Calculated properties

compound  space group  method  result
HfNiP2  P4/nmm  DFT (r2SCAN)  Fermi-level DOS including spin-orbit effects 0.30 per eV per atom; cohesive energy with SOC 5.27 eV atom⁻¹
C8H3ClO3  P-1  r2SCAN+rVV10 shifted to the HSE06 gap  RI at 589 nm (vibration direction 24° from b) 1.65; refractive index (589 nm, 35° from c) 1.92; refractive index n at 32° from [100] (λ = 589 nm) 2.09
Sn3TeSe6  P21/m  r2SCAN+rVV10  occupation n_5s per Sn atom 1.7; occupied Sn 5s band center relative to the Fermi level -6.31 eV; occupation n_5p per Sn atom 1.9; occupation n_5s per Te atom 1.9; occupied Te 5s band center relative to the Fermi level -12.02 eV; occupation n_5p per Te atom 3.2
SrCu3Rh4O12  Im-3  r2SCAN+U  net magnetic moment μ 0.35 μ_B/atom
fülöppite Pb3Sb8S15  -  r2SCAN+rVV10  d_NN(Sb–S) 2.42 Å; d_NN(Pb–S) 2.82 Å
BaCd2  Imma  DFT (r2SCAN)  5d-projected local density of states at the Fermi level per eV per barium atom 0.90; 4d-projected local density of states at the Fermi level per eV per cadmium atom 0.004
Rb3K5Cl8  R-3m  r2SCAN+rVV10  energy separation ΔE to the next valence band 0.00 eV
FeV3S6  R-3  r2SCAN with spin–orbit coupling  MAE/V -0.28 MJ/m³; magnetic anisotropy energy (MAE) -0.076 meV per magnetic atom; magnetization due to electron spin 0.07 T
Ca2AgAl  P4/mmm  DFT (r2SCAN)  average Bader volume of Ca 15.1 Å³; average Bader volume of Ag 34.5 Å³; average Bader volume of Al 37.0 Å³
Sr2Sn2As2P  C2/m  r2SCAN+rVV10  density of states at the Fermi level 0.20 per eV per atom
Mg8Ni2Pt  C2/m  DFT (r2SCAN)  3d-projected local density of states at the Fermi level per eV per nickel atom 0.43; 5d-projected local density of states at the Fermi level per eV per platinum atom 0.14
Ti10ZnSb5  I422  DFT (r2SCAN)  shear modulus 66.8 GPa; E 170 GPa; Poisson's ratio ν 0.27; mass per unit volume 6.64 g cm⁻³; K 124 GPa; Ranganathan–Ostoja-Starzewski anisotropy index 0.21